Calculations on gaseous GeCl2(OEt) (name: dichloro(ethoxo)germanium) with B2GP-PLYP-D3(BJ)//ωB97X-D3(BJ) (remark: not checked against measurements) yield an ionisation energy (vertical) of 8.95 eV, an adiabatic ionization energy of 7.84 eV, a vertical electron affinity (VEA) of 2.37 eV, an adiabatic electron affinity Eea of 3.48 eV and a vertical detachment energy (VDE) of the anion of 4.28 eV.
Calculations on gaseous Zn(OtBu) (name: (tert-butoxo)zinc) with B2GP-PLYP-D3(BJ)//ωB97X-D3(BJ) (remark: not checked against measurements) yield an ionisation energy (vertical) of 8.08 eV, a vertical electron affinity (VEA) of 1.43 eV, an adiabatic electron affinity Eea of 1.64 eV and a vertical detachment energy (VDE) of the anion of 1.89 eV.
Calculations on gaseous SbH2Ph (name: dihydrido(phenyl)antimony) with B2GP-PLYP-D3(BJ)//ωB97X-D3(BJ) (remark: not checked against measurements) yield an ionisation energy (vertical) of 9.04 eV and an adiabatic ionization energy of 8.29 eV.
Calculations on gaseous AlH(SiH3) (name: hydrido(silyl)aluminium) with r²SCAN-D4//ωB97X-D3(BJ) (remark: not checked against measurements) yield an ionisation energy (vertical) of 7.57 eV, an adiabatic ionization energy of 6.80 eV, a vertical electron affinity (VEA) of 0.86 eV, an adiabatic electron affinity Eea of 1.36 eV and a vertical detachment energy (VDE) of the anion of 1.73 eV.
With ωB97M-V//ωB97X-D3(BJ), we obtain for gaseous Nb(NtBu)Cl2 (name: (tert-butylimido)dichloroniobium) (remark: not checked against measurements) an ionisation energy (vertical) of 8.05 eV and an adiabatic ionization energy of 7.66 eV.
With CCSD(T)//ωB97X-D3(BJ), we obtain for gaseous AlCl2(NMe3) (name: dichloro(trimethylamine)aluminium) (remark: not checked against measurements) an ionisation energy (vertical) of 6.99 eV, an adiabatic ionization energy of 5.79 eV, a vertical electron affinity (VEA) of 0.52 eV, an adiabatic electron affinity Eea of 1.22 eV and a vertical detachment energy (VDE) of the anion of 2.28 eV.
With B2GP-PLYP-D3(BJ)//ωB97X-D3(BJ), we obtain for gaseous BeO (name: beryllium monoxide) (remark: not checked against measurements) an ionisation energy (vertical) of 10.11 eV, an adiabatic ionization energy of 9.90 eV, a vertical electron affinity (VEA) of 2.09 eV, an adiabatic electron affinity Eea of 2.14 eV and a vertical detachment energy (VDE) of the anion of 2.15 eV.
With PBE0-D3(BJ)//ωB97X-D3(BJ), we obtain for gaseous ZnH(OMe) (name: hydrido(methoxo)zinc) (remark: not checked against measurements) an ionisation energy (vertical) of 9.60 eV and an adiabatic ionization energy of 9.20 eV.